## orthorhombic PbCrO<sub>4</sub> (#65)
PBEsol results
density of states within about 0.2 eV of the Fermi energy: 0.414 states/eV per atom
degree of spin polarisation around E<sub>F</sub>: 97.04 %
max. atomic spin moment m<sub>s</sub>: 1.672 Bohr magnetons

## monoclinic LaYTa<sub>2</sub>O<sub>8</sub> (#5), Y<sub>Ta</sub><sup>×</sup> (site 2 of 2), supercell size: 24 atoms
LAK results
calculated largest eigenvalue gap in the neighborhood of the Fermi level: 3.900 eV
calculated energy gap between occupied and unoccupied states: 0.665 eV

## TaMoS4 (P-6m2), neutral Ta vacancy, under +1% of biaxial strain in the (0001) plane, 24-atom cell
optB88-vdW results
density of states within about 0.4 eV of the Fermi energy: 0.296 states/eV per atom

## hexagonal NbSiC<sub>2</sub> (#186), C<sub>Si</sub><sup>×</sup>, relative to the pure elements, supercell of 32 atoms
optB88-vdW results
remark: doubtful: it includes the strain energy of another functional's geometry
formation energy: 3.82 eV

## NaCl-type SrTe, Sb<sub>Te</sub>, 1/16 substitution
PET-OMat-S (machine-learned potential) results
energy of substitution: 2.08 eV

## rhombohedral ordered Ta<sub>0.25</sub>Nb<sub>0.75</sub>C (#166), (11-20) face, 6.3 Å slab
PBEsol results
E<sub>surf</sub>: 3.46 J/m^2

## β-Si<sub>3</sub>N<sub>4</sub>, (0001) face, 4.4 Å slab
revPBE+D3(BJ) results
remark: doubtful: it includes the strain energy of another functional's geometry
E<sub>surf</sub>: 3.33 J/m^2
experiment: Si3N4 (phase not stated): mean surface energy = 1.8 J/m² (clean powder)

## tetragonal PtCuAl<sub>4</sub> (#123), Cd<sub>Cu</sub>, 1/4 substitution
PBEsol results
density of states within about 0.4 eV of the Fermi energy: 0.337 states/eV per atom

## orthorhombic ordered Ga<sub>0.5</sub>Al<sub>0.5</sub>Sb<sub>0.5</sub>As<sub>0.5</sub> (#24)
HSE06@PBE results
calculated bandgap: 1.18 eV

## rhombohedral ordered Cd<sub>0.5</sub>Zn<sub>0.5</sub>Se<sub>0.5</sub>Te<sub>0.5</sub> (#160), (11-20) face, 19.7 Å slab
Stillinger-Weber (force field) results
E<sub>surf</sub>: 0.75 J/m^2

## hexagonal Sr<sub>6</sub>GaN<sub>5</sub> (#193), C<sub>N</sub> (3-fold site), 1/10 substitution
r2SCAN+D3(BJ)-ATM results
net spin magnetic moment per cell: 1 Bohr magnetons
max. atomic spin moment m<sub>s</sub>: 0.418 Bohr magnetons

## Pb3SSeTe (P3m1), point defect Sb_{Te}, 1 out of 4
PBE results
cell parameter a: 4.401 Å
c-axis length: 10.87 Å
mean dopant–neighbour distance over the 6 closest atoms: 3.168 Å
relative change in volume per atom: -1.040 %